We ran CHGNet 0.3.0 (machine-learned potential) on Ba2FeNbO6 (barium ferroniobate) (space group P4/mmm) ((001) plane strained biaxially by +1.6%) and found that its E_strained − E_unstrained is 5.500 meV atom⁻¹ and its average in-plane stress (tensile positive) is 3.869 GPa.